Calculated properties

Task: estimate the SCAN result for CaNiO2 (P4/mmm) (remark: doubtful: it includes the strain energy of another functional's geometry).
Answer: formation energy -2.2 eV/atom

Q: What does PBEsol give for AgZnGaS$_3$ (No. 8)?
A: The formation energy is -0.6 eV/atom.

Q: What does LDA give for KVS2O8 (C2/m) (remark: doubtful: it includes the strain energy of another functional's geometry)?
A: The formation energy is -2.0 eV/atom.

Q: What does MACE-MPA-0 (machine-learned potential) give for Co$_3$PtNi$_2$ (No. 156)?
A: The formation energy is 0.0 eV/atom.

Q: What does r2SCAN give for Cs2MgPb (Cmcm)?
A: The formation energy is -0.3 eV/atom.

Q: What does PET-OMat-S (machine-learned potential) give for SnPb$_4$S$_2$Te$_3$ (No. 107)?
A: The formation energy is -0.4 eV/atom.

Q: What does r2SCAN give for Cs$_4$RbAuO$_2$Te (No. 123)?
A: The formation energy is -1.2 eV/atom.

Task: estimate the BEEF-vdW result for IrPtAg$_3$Al$_5$ (No. 99).
Answer: formation energy -0.3 eV/atom